r²SCAN gives AgMgVO4 in I-4 an effective hole mass parallel to the ab plane of 10 m_0 and a c-axis hole effective mass of 6.0 m_0. r²SCAN gives half-Heusler TiRhSb in F-43m a G of 62.0 GPa, a Young's modulus of 164 GPa, a Poisson's ratio ν of 0.32, a volumetric mass density of 7.96 g/cm³, a modulus of hydrostatic compression of 155 GPa and a universal anisotropy index A^U of 0.04. r²SCAN gives Hf3Rh2Si3 in Cmcm an avg. Im ε_inter for λ from 800 to 2500 nm of 24. r²SCAN predicts that Ba2Co2As2N in P-1 has a mean atomic volume of 21.3 Å3/atom. r²SCAN predicts that B2 YbZn in Pm-3m has a n(Yb 5d) per atom summed over filled states of 2.4, a mean energy of the filled ytterbium 5d states measured from the Fermi level of -2.23 eV, a n(Yb 4f) per atom summed over filled states of 13.7, a mean energy of the filled ytterbium 4f states measured from the Fermi level of -0.40 eV, a n(Zn 3d) per atom summed over filled states of 9.9 and a mean energy of the filled zinc 3d states measured from the Fermi level of -7.29 eV. r²SCAN predicts that LaRuSn in Pnma has a magnitude of e²qQ/h at the Ru site of 86.6 MHz, a highest nuclear quadrupole resonance frequency of ruthenium of 25.6 MHz, an electric field gradient V_zz at Sn of 9.87 ×10²¹ V/m² and a η of the EFG at Sn of 0.92. HSE gives C2H10Cl2N2Pt in P4/mnc a computed energy gap of 1.89 eV. r²SCAN predicts that Sn-119 Moessbauer spectrometry of Y2AgSn in Amm2 has a Sn isomer shift δ (vs. CaSnO3 or SnO2) of 1.76 mm/s, a tin quadrupole splitting Δ of 0.40 mm/s, an electric field gradient V_zz at Sn of -4.77 ×10²¹ V/m² and a η of the EFG at Sn of 0.07. r²SCAN gives TiV3Al2C2 in P3m1 an interband ε_2 at 3 eV of 17 and an interband ε_2 at 5 eV of 15. r²SCAN gives YMg3Rh4 in P4/mmm a G of 58.9 GPa, a Young's modulus of 152 GPa, a Poisson's ratio ν of 0.29, a volumetric mass density of 7.42 g/cm³, a modulus of hydrostatic compression of 123 GPa and a universal anisotropy index A^U of 0.04. r²SCAN predicts that Ti4Bi2N in I4/mmm has an electric field gradient V_zz at Bi of -4.55 ×10²¹ V/m², a η of the EFG at Bi of 0.46, a magnitude of e²qQ/h at the Bi site of 46.5 MHz, a highest nuclear quadrupole resonance frequency of bismuth of 7.61 MHz, an electric field gradient V_zz at N of -1.99 ×10²¹ V/m² and a η of the EFG at N of 0.00. r²SCAN predicts that YAuP2 in P4/nmm has a ⟨V_Bader⟩(Y) of 14.4 Å3, a ⟨V_Bader⟩(Au) of 18.3 Å3 and a ⟨V_Bader⟩(P) of 21.4 Å3. r²SCAN predicts that CaNiSn3 in Cmmm has an interband ε_2 at 0.5 eV of 40, an interband ε_2 at 0.75 eV of 24, an interband ε_2 at 1 eV of 22, an interband ε_2 at 1.25 eV of 19, an interband ε_2 at 1.5 eV of 18 and an interband ε_2 at 2 eV of 21. r2SCAN+U+rVV10 gives C12H18Mn3N4O18 in P-1 a convex hull distance ΔE_hull of 115 meV per atom and a volumetric mass density of 2.22 g/cm³. r²SCAN predicts that Ti2VSn in P4/mmm has a d ln μ/d ln V of the magnetic moment μ of 3.16 and a modulus of hydrostatic compression of 110 GPa. r2SCAN+rVV10 gives FrRb2At3 in P-3m1 an effective hole mass parallel to the ab plane of 2.4 m_0 and a c-axis hole effective mass of 2.7 m_0. r2SCAN+U predicts that Cu6RhF12 in R-3 has a n(Cu 3d) per atom summed over filled states of 9.5, a mean energy of the filled copper 3d states measured from the Fermi level of -2.90 eV, a n(Rh 4d) per atom summed over filled states of 7.1, a mean energy of the filled rhodium 4d states measured from the Fermi level of -3.20 eV, a n(F 2p) per atom summed over filled states of 5.7 and a mean energy of the filled fluorine 2p states measured from the Fermi level of -6.11 eV. r²SCAN predicts that Ca6Zn5Ge in Cmmm has a DOS at the Fermi level of 0.46 per eV per atom. r²SCAN predicts that Sr2RhZn2 in C2/m has a DOS at the Fermi level of 0.44 per eV per atom. r²SCAN gives CaLaMg2 in Fm-3m a formation energy of -0.12 eV atom⁻¹. r²SCAN gives Sc4Pt2Sn in P6_3/mmc a plasma energy ħω_p of 2.14 eV, a root-mean-square Fermi velocity of 3.03 ×10⁵ m/s, a product of resistivity and mean free path of 35.7 ×10⁻¹⁶ Ω m², a minimum plasma energy ħω_p of 1.98 eV, a ħω_p (max) of 2.41 eV and a resistivity–mean free path product along the best axis of 29.6 ×10⁻¹⁶ Ω m². r²SCAN predicts that BaMgSiS4 in P21/m has an electric field gradient V_zz at Ba of -4.01 ×10²¹ V/m², a η of the EFG at Ba of 0.50, a magnitude of e²qQ/h at the Ba site of 22.9 MHz, a highest nuclear quadrupole resonance frequency of barium of 11.9 MHz, an electric field gradient V_zz at Mg of -1.24 ×10²¹ V/m² and a η of the EFG at Mg of 0.71. r²SCAN gives Pd8Bi2Sb in Immm a magnitude of e²qQ/h at the Sb site of 75.7 MHz and a highest nuclear quadrupole resonance frequency of antimony of 21.8 MHz. r²SCAN gives Li2LaAcF8 in I-4 a ⟨V_Bader⟩(Li) of 3.1 Å3, a ⟨V_Bader⟩(La) of 17.6 Å3, a ⟨V_Bader⟩(Ac) of 20.6 Å3 and a ⟨V_Bader⟩(F) of 15.7 Å3.